Simulation summary

* β-Si3N4, Au in an interstitial position (Au_i), charge -1: DFT-r2SCAN (remark: such values missed their lab check) initial-state N 1s core-level binding-energy shift relative to the perfect crystal, averaged over 3 atoms 2.6 Å from the defect center -0.38 eV, initial-state N 1s core-level binding-energy shift relative to the perfect crystal, averaged over 6 atoms 2.9 Å from the defect center -0.45 eV, initial-state N 1s core-level binding-energy shift relative to the perfect crystal, averaged over 3 atoms 4.4 Å from the defect center -0.53 eV